Computed values

According to scalar-relativistic CCSD(T), the isolated neutral Be–Na diatomic system (lowest state found, referenced to the free atoms) (remark: not checked against measurements) has an interaction energy (0.05 Å apart) of 9151.2 eV, an interaction energy (0.07 Å apart) of 5875.2 eV, an interaction energy (0.1 Å apart) of 3534.2 eV, an interaction energy (0.125 Å apart) of 2495.4 eV, an interaction energy (0.15 Å apart) of 1837.4 eV and an interaction energy (0.2 Å apart) of 1089.0 eV.
According to RPBE-D3//r²SCAN+rVV10, OH adsorbed on 4H-SiC(0001), with one H on each top Si atom (coverage 1.02 per nm², reacted: OH2 (with H from the surface, unbound)) (remark: not checked against measurements; other products may be lower) has a reactive adsorption energy from the gas (negative if exothermic) of -1.49 eV.
According to r2SCAN, a complex of a S substitutional and a B substitutional (S_Si–B_Si) in diamond cubic silicon (charge +1, C3v symmetry, local vibrational mode: the only one, 2-fold degenerate) has a share of the mode's kinetic energy (on the defect's B) of 0.78, a share of the mode's kinetic energy (on a Si 2.04 Å from the defect's B, the highest in share of 3 such) of 0.07, a share of the mode's kinetic energy (on a Si 2.04 Å from the defect's B, the 2nd highest in share of 3 such) of 0.07 and a share of the mode's kinetic energy (on a Si 2.04 Å from the defect's B, the 3rd highest in share of 3 such) of 0.07.
According to LDA, anatase TiO2 with 1 Sn for Ti in 8 formula units ((101) film at -2% biaxial strain, space group Cm) (remark: not checked against measurements) has a strain energy relative to the stress-free cell of 24.0 meV per formula unit and a mean in-plane stress (positive if tensile) of -5.5 GPa.
According to ωB97M-V/SMD//B3LYP-D4 with 12 explicit outer waters, the aqueous complexation of [Cu(H2O)4]⁺ by C4H5NO4²⁻ yielding [Cu(C4H5NO4)(H2O)]⁻ + 3 H2O (ligand, in any protonation state: L-aspartate) (remark: this method missed its lab check; the method's mean absolute error on like measurements is 1.8 log units) has a log10 of the binding constant at 25 °C of 9.0 and a standard Gibbs energy of reaction at 25 °C of -51.1 kJ/mol.
At the CCSD(T)//PBE0-D3(BJ) level, the gas-phase reaction SiI3 → SiI2 + I shows a bond dissociation enthalpy at 298 K of 143.8 kJ/mol.
At the CCSD(T)//ωB97X-D3(BJ) level, the gas-phase dissociative ionization e⁻ + SnH2Ph → SnH2 + Ph⁺ + 2 e⁻ (remark: not checked against measurements) shows a thermochemical threshold energy at 0 K of 10.43 eV.
According to harmonic transition-state theory on optB88-vdW//rev-vdW-DF2, the reaction AlH2(acac)* → AlH2* + acac* on Al/Sc-terminated Al3Sc(111) (acac: acetylacetonate) (remark: the same calculation in rev-vdW-DF2 missed its lab check on barriers) has a log10 of the forward rate constant in s⁻¹ (200 °C) of 9.9, a log10 of the forward rate constant in s⁻¹ (300 °C) of 10.5, a log10 of the forward rate constant in s⁻¹ (400 °C) of 10.9, a log10 of the backward rate constant in s⁻¹ (300 °C, per site at unit coverages) of 9.1 and a log10 of the reaction probability per collision from the gas (300 °C) of 0.0.